DFT results

Task: estimate the HISS+SOC result for rhombohedral Ba₃La₃YO₉ [R3, #146] (remark: doubtful: it includes the strain energy of another functional's geometry).
Answer: energy relative to the composition-weighted average of Ba₃Y₄O₉ and Ba₃La₄O₉ in their R3 forms 18.89 meV atom⁻¹